| compound | space group | case | functional | result |
|---|---|---|---|---|
| BaCr₂O₅ | Pmmn, #59 | +1.5% uniaxial strain along [001] | HISS | computed direct band gap 3.890 eV |
| Co3Ga2In2 | R-3m | +1.5% biaxial strain in the (10-10) plane, other dimensions held | r2SCAN | electronic DOS in a window of about ±0.2 eV centered on the Fermi energy 0.876 states/eV per atom; strain energy per atom 6.149 meV per atom; average in-plane stress (tensile positive) 4.439 GPa |
| Cu4Sn2SeSTe4 | Cm | - | PBEsol | enthalpy of formation -0.16 eV/atom |
| NaFeH3 | P63/mmc | spins up-down-up-down | r²SCAN+SOC | net spin moment 0.00 Bohr magnetons per atom |